DFT results

formula, case, functional, remark, result
"Sc-doped wurtzite AlN with Sc on 41.7% of cation sites, filling adjacent (0001) planes one after another", "stress-free, Al28Sc20N48 cell, single domain", DFT (PBEsol), -, "piezoelectric constant d33 16.9 pm/V; piezoelectric constant d31 -6.8 pm/V; piezoelectric constant d15 -4.7 pm/V; piezoelectric constant d33,f of a clamped film (along c) 8.69 pm/V"
Pca2₁ HfO2 with Y on 3.12% and Ta on 3.12% of the cation sites, "stress-free, one quasi-random Hf30YTaO64 cell, single domain, axis 1 the long one and 3 along the polarization as counted from fluorite", HSE06 hybrid DFT, not checked against measurements, "piezoelectric constant d33 -1.7 pm/V; piezoelectric constant d31 -4.3 pm/V; piezoelectric constant d32 -1.4 pm/V; piezoelectric constant d15 -3.5 pm/V; piezoelectric constant d24 5.6 pm/V; piezoelectric constant d33,f of a clamped film (along c) -3.24 pm/V"
wz-BeO with a cation-site Mg concentration of 4.17%, "stress-free, one quasi-random Be46Mg2O48 cell, single domain", DFT-LDA, not checked against measurements, "piezoelectric constant d33 1.8 pm/V; piezoelectric constant d31 -0.9 pm/V; piezoelectric constant d15 -1.1 pm/V; piezoelectric constant d33,f of a clamped film (along c) 1.36 pm/V"
"polar orthorhombic (Pca21) HfO2 with Y on 6.25% of the cation sites, Si on 3.12% of the cation sites and compensating vacancies on 1.56% of the O sites", "stress-free, one quasi-random Hf29Y2SiO63 cell, single domain, axis 1 the long one and 3 along the polarization as counted from fluorite", DFT-LDA, not checked against measurements, "piezoelectric constant d33 -1.3 pm/V; piezoelectric constant d31 0.2 pm/V; piezoelectric constant d32 -1.9 pm/V; piezoelectric constant d15 2.9 pm/V; piezoelectric constant d24 11.8 pm/V; piezoelectric constant d33,f of a clamped film (along c) -1.90 pm/V"
wurtzite-type GaN with zinc substituted on 16.7% and tin on 16.7% of the cation sites, "stress-free, one quasi-random Ga32Zn8Sn8N48 cell, single domain", r²SCAN+rVV10, this method missed its lab check, "piezoelectric constant d33 3.9 pm/V; piezoelectric constant d31 -2.0 pm/V; piezoelectric constant d15 -4.2 pm/V; piezoelectric constant d33,f of a clamped film (along c) 2.77 pm/V"
wurtzite GaN with Mg on 25% of the cation sites and Si on 25% of the cation sites, "stress-free, one quasi-random Ga24Mg12Si12N48 cell, single domain", r²SCAN+rVV10, this method missed its lab check, "piezoelectric constant d33 4.2 pm/V; piezoelectric constant d31 -1.9 pm/V; piezoelectric constant d15 -2.9 pm/V; piezoelectric constant d33,f of a clamped film (along c) 3.14 pm/V"
wz-Ga0.75Sc0.25N with a cation-site In concentration of 12.5%, "stress-free, one quasi-random Ga30Sc12In6N48 cell, single domain", DFT (PBEsol), the same calculation in r2SCAN+rVV10 missed its lab check, "piezoelectric constant d33 10.0 pm/V; piezoelectric constant d31 -4.1 pm/V; piezoelectric constant d15 -4.0 pm/V; piezoelectric constant d33,f of a clamped film (along c) 6.11 pm/V"
polar orthorhombic (Pca21) ZrO2 with Sn on 3.12% of the cation sites, "stress-free, one quasi-random Zr31SnO64 cell, single domain, axis 1 the long one and 3 along the polarization as counted from fluorite", DFT-LDA, not checked against measurements, "piezoelectric constant d33 -3.6 pm/V; piezoelectric constant d31 -1.3 pm/V; piezoelectric constant d32 -2.8 pm/V; piezoelectric constant d15 -2.4 pm/V; piezoelectric constant d24 8.4 pm/V; piezoelectric constant d33,f of a clamped film (along c) -5.03 pm/V"